DFT results

We ran HSE06 hybrid DFT on scandium(II) chloride (space group P63/mmc, hexagonal) and found that its computed band-gap energy is 0.8 eV.

When TaPtAl (space group P63/mmc, hexagonal) is calculated with r2SCAN meta-GGA, the bulk modulus B is 213 GPa.

We ran r2SCAN meta-GGA on the (10-14) surface of Zn5I2O12 (space group R3) and found that its surface energy σ is 0.8 J/m^2.

We ran r2SCAN meta-GGA on a (110)-oriented Cu2ZnSiO4 surface (space group I-42d, tetragonal) (remark: may be polar) and found that its surface energy σ is 1.1 J/m^2.